Calculated properties

DFT-LDA predicts that a neutral Mg antisite on the Ni site in Mg2Ni3Si Laves phase (24-atom cell) has a near-Fermi-level density of states (DOS, window half-width ≈ 0.4 eV) of 0.413 states/eV per atom. HSE03 gives Pd7WAl16 (space group P4/mmm) (far pair) a near-Fermi-level density of states (DOS, window half-width ≈ 0.4 eV) of 0.360 states/eV per atom. N12 predicts that a neutral P vacancy defect in ScPd7P2 (space group I4/mmm) (30-atom cell) has a near-Fermi-level density of states (DOS, window half-width ≈ 0.4 eV) of 0.364 states/eV per atom. PET-OMAD-S+D3(BJ) (machine-learned potential) predicts that In2Ga2Se3Te (space group Pm) has a volume of 26.3 Å^3/atom. HISS gives Y2GaSi2 (space group Immm) a near-Fermi-level density of states (DOS, window half-width ≈ 0.2 eV) of 0.385 states/eV per atom. DFT (PBEsol) gives a neutral Hf antisite on the Y site (site 2 of 2) in Y2HfZrN4 (space group P2/m) (32-atom cell, from the pure elements) an E_form of 0.52 eV. v2-sregTM predicts that the (110) facet of rock-salt indium arsenide (12.0 Å film) has a near-Fermi-level density of states (DOS, window half-width ≈ 0.2 eV) of 0.481 states/eV per atom. r2SCAN+D3(BJ)-ATM gives Sc on the Zn site in zinc-blende ZnS (1 in 27) (remark: doubtful: the moment doesn't fit the electron count, so bands are partly filled on this k-mesh) a net μ_spin per cell of 0.750 μB and a max. atomic spin moment m_s of 0.439 μB.